Simulation summary

## a-SiO2 slab with 4.1 surface OH per nm², MoCl5 adsorbed on a full inhibitor layer of 1,3-dimethylimidazol-2-ylidene (bound by IMe + H* → C5H9N2*; 0.7 per nm²), A = 1.45 nm² per cell
r2SCAN+rVV10 results
remark: one patch of a glass that a learned potential made; the slab has a lower form
shortest distance from the molecule's Cl to the surface's H: 2.16 Å
shortest distance from the molecule's Mo to the surface's O: 1.88 Å
height of the precursor's Mo relative to the undisturbed layer's topmost non-H atom: 0.6 Å
sum of the Bader net atomic charges over the adsorbed molecule: -0.35 e